Calculated properties

[r²SCAN+U] UInI6 (R-3): volume = 42.2 A^3/atom
[r²SCAN] Ba2Pd4Ga3Ge (P-4m2): volume = 21.2 A^3/atom
[r²SCAN+rVV10] HgAgTlCl5 (C2/c): volume = 27.9 A^3/atom
[r²SCAN] Sc2GeP (R-3m): volume = 19.8 A^3/atom
[r²SCAN+rVV10] Rb5O2Cl2 (C2/m): volume = 30.5 A^3/atom
[r²SCAN+rVV10] C12H8CdN4O2 (P21/c): volume = 10.8 A^3/atom
[r²SCAN] Cd2KCsF6 (P4/mmm): volume = 17.4 A^3/atom
[r²SCAN] AlRbCsF6 (P3m1): volume = 16.9 A^3/atom
[r²SCAN+rVV10] Ba2IrInN (P4/mmm): volume = 26.5 A^3/atom
[r²SCAN] Sn4Ag3MgLa2 (P-4m2): volume = 25.0 A^3/atom
[r²SCAN] Zn5IrLa2 (Cmcm): volume = 20.0 A^3/atom
[r²SCAN] Zr4CuAs (P4/mcc): volume = 19.5 A^3/atom
[r²SCAN] In4AuPd2Rh (R-3m): volume = 17.8 A^3/atom
[r²SCAN] HfZrSi2 (Amm2): volume = 17.2 A^3/atom
[r²SCAN] CaY2Cu3 (P4/mmm): volume = 21.2 A^3/atom
[r²SCAN] Ag2ZnSn (P4/mmm): volume = 18.5 A^3/atom